Computed values

With GGA-PBEsol, we obtain for Co substituting for Cu at the (101)[010] symmetric tilt grain boundary in θ-CuAl2 (one solute atom per 0.92 nm²) (remark: not checked against measurements; a lower structure of the clean boundary exists) an E_seg at the most stable segregation site, relative to a substitutional site in bulk CuAl₂ (negative if bound) of -0.19 eV.

Calculations on S substituting for Al at the coincidence interface of Al-terminated θ-CuAl2(001) with Ti(0001) (substituting for Al 0.2 Å from the interface plane, one solute atom per 1.08 nm², matched at 3:15 surface cells, rotated by 15°, Ti strained by 0.1% and -3.6%) with r²SCAN (remark: not checked against measurements; an idealized interface, with no sites tried inside the Ti; the partner has distorted; a lower, rearranged form isn't counted; the host has moments that may be an artifact; the interface was relaxed in a higher electronic state) yield an impurity segregation energy with respect to a substitutional lattice site in bulk CuAl₂ (negative if bound) of -1.34 eV.

With r²SCAN, we obtain for Si substituting for Al at the coincidence interface of Al-terminated θ-CuAl2(001) with O-terminated α-quartz SiO2(0001) (substituting for Al 3.6 Å from the interface plane, one solute atom per 1.08 nm², matched at 3:5 surface cells, rotated by 15°, SiO2 strained by 3.5% and -0.4%) (remark: not checked against measurements; an idealized interface, with no sites tried inside the SiO2; the partner has distorted) an impurity segregation energy with respect to a substitutional lattice site in bulk CuAl₂ (negative if bound) of -0.06 eV.

Calculations on Al substituting for Cu at the metastable form of the coincidence interface of Al-terminated θ-CuAl2(001) with Ta-terminated WC-type TaN(0001) (antisite occupying an Cu site 2.8 Å from the interface plane, one per 1.08 nm², surface cells matched 3:15, rotated by 15°, TaN strained 0.1% and -3.7%) with r²SCAN (remark: not checked against measurements; an idealized interface, with no sites tried inside the TaN; the clean interface may be only metastable) yield an impurity segregation energy with respect to a substitutional lattice site in bulk CuAl₂ (negative if bound) of 0.16 eV.

Calculations on P substituting for Cu at the coincidence interface of Al-terminated θ-CuAl2(001) with TiN(001) (substituting for Cu 1.7 Å from the interface plane, one solute atom per 0.72 nm², matched at 1:4 surface cells, rotated by 0°, TiN strained by 0.3% and 0.3%) with r²SCAN (remark: not checked against measurements; an idealized interface, with no sites tried inside the TiN; the solute relaxes over 1 Å off that site) yield an impurity segregation energy with respect to a substitutional lattice site in bulk CuAl₂ (negative if bound) of -0.15 eV.